Computed values

## Ti2Ga3N5 (titanium gallium nitride) (space group Imm2), at the lattice parameters of Sc2Ga3N5
rev-vdW-DF2 results
average DOS within approximately ±0.2 eV of the Fermi level: 0.410 states/eV per atom